formula; symmetry; method; E_f [eV/atom]
Sc3TiN4; Pm-3m, no. 221; PET-OMAD-S (machine-learned potential); -2.05